crystalline InP (F-43m) containing 6.25 Mg_In impurities per hundred In sites (1.2×10²¹ cm⁻³), neutral dopants in a periodic supercell, lattice constants fixed at the undoped r2SCAN+rVV10 values, without SOC by TASK on r²SCAN geometries (remark: the same calculation in HSE06 missed its lab check) → calculated energy gap change of the dopant-free host with an equal number of holes in a homogeneous neutralizing background 0.029 eV, blue shift of the absorption edge of the undoped host at the same hole concentration in jellium 0.529 eV, hole optical mass in the jellium-doped pure host at equal carrier density 0.526 m₀, bare plasma frequency ω<sub>p</sub> of the pristine host at equal hole density in a uniform neutralising background 1.79 eV
α-cristobalite SiO<sub>2</sub>(101) with 4.9 Q3 silanols (single Si-OH) per nm², reaction O-H* + Si(nPr)Cl3 → O-SiCl3* + C3H8 (first ligand exchange), A = 1.63 nm² per surface cell by HSE06-D3(BJ)//r²SCAN+rVV10 (remark: r2SCAN+rVV10 missed its lab check on barriers) → E<sub>a</sub> (relative to the adsorbed state) 1.99 eV, ΔE‡ measured from the infinitely separated reactants 1.32 eV, reverse reaction barrier relative to the adsorbed product state 2.96 eV, energetic span of the reaction path, desorption included (largest rise from any state to a later one) 1.99 eV
lone vanadium atom on a free-standing one-layer 1T-HfSe<sub>2</sub> membrane with two Se vacancies, one in each face and as near each other as possible, saddle-point geometry for through-sheet diffusion by r²SCAN+rVV10 (remark: the spin state depends on the k-mesh; the top is a crossing of two electronic states) → atomic moment of vanadium by Hirshfeld analysis 2.81 Bohr magnetons, total spin magnetic moment 3 Bohr magnetons
gaseous isobutane, C atom (bonded to 3 H and C; one of 3 alike), isolated molecule by RPBE ΔSCF on r²SCAN+rVV10 geometries → C 1s core ionization energy (vacuum-level reference, calibrated using one measured peak) 290.36 eV, C 1s BE shift from C with 4 bonded H neighbors in CH<sub>4</sub> vapor -0.48 eV
PH<sub>3</sub> on H-terminated diamond(100)-(2×1), one H per dimer atom, 0.99 intact molecules per nm² by HSE06-D3//r²SCAN+rVV10 (remark: not checked against measurements) → E<sub>slab</sub>+ads − E<sub>slab</sub> − E<sub>ads</sub>,free -0.19 eV
H-covered Si(100)-p(2×1) with all dimers doubly occupied (one H per dimer Si), Si atom (in C8H11O2Si; bonded to 2 O and C, and to Si of the surface) of the adsorbed product of the step Si-H* + SiPh(OMe)3 → Si-SiPh(OMe)2* + MeOH, surface coverage 0.85 nm⁻² by HSE06 ΔSCF on r²SCAN+rVV10 geometries (remark: its lab check passed, but had no case like this; the product may have lower forms) → BE(Si 2p3/2) relative to E<sub>vac</sub> of the surface prior to adsorption (single-line experimental calibration) 105.62 eV, Si 2p3/2 chemical shift referenced to the substrate's own Si 2p3/2 line 1.71 eV
pseudomorphically strained Ni thin film on an adsorbate-free TiN(100) substrate by r²SCAN+rVV10 → in-plane biaxial strain relative to the film's own bulk fcc (100) (positive = tensile) 21.9 %, ε<sub>xx</sub> = ε<sub>yy</sub> relative to bcc (100) at equal atomic volume (positive = tension) 8.6 %
Cl_i defect in amorphous In-Ga-Zn oxide, cation ratio In:Ga:Zn = 10:1:1, at a site where it rests at charge -1 as a chloride ion, with Cl bonded to Ga at 2.30 Å, In at 2.79 Å, In at 2.90 Å, In at 2.93 Å, Fermi level at the conduction band minimum, against ½Cl2 by HISS (remark: a learned potential made the glass; not checked against measurements; one site in one model; includes a lasting rearrangement of the glass) → charged-state formation energy (q = -1) -0.96 eV
β-Ga<sub>2</sub>O<sub>3</sub> (C2/m), carbon replacing oxygen (CO), O site surrounded by 3 Ga atoms averaging 1.91 Å away, m<sub>tot</sub>(q = +2) = 0 μB, m<sub>tot</sub>(q = +1) = 1 μB, q = +1 not in its ground-state configuration by HSE06 (remark: one charge is never the lowest (negative U); the host also self-traps holes; such barriers missed their lab check, and real ones can be far lower) → classical barrier for hole capture at charge state +1 (configuration-coordinate diagram) 0.38 eV, Marcus hole-capture barrier, q = +1 0.40 eV
the reaction Ru(C2H5)Cp(CO)2* + O* → Ru(C2H5)Cp(CO)* + CO2* on Ru(0001) by rev-vdW-DF2 (remark: this method puts whole depositions too far uphill) → reaction energy with each species adsorbed separately 0.81 eV
Ru-substituted Al<sub>3</sub>Ti(110) (Al-terminated, one Al → Ru, site depth 5.4 Å) by RPBE on rescaled rev-vdW-DF2 geometries (remark: the same calculation in rev-vdW-DF2 missed its lab check on pure metals) → formation energy of substitutional Ru on the Al site (referenced to the elemental solids) 0.27 eV
the gas-phase dissociative ionization e⁻ + NbF5(PH3) → NbF4(PH3)⁺ + F + 2 e⁻ by B2GP-PLYP-D3(BJ)//ωB97X-D3(BJ) (remark: not checked against measurements) → 0 K thermochemical threshold energy 12.60 eV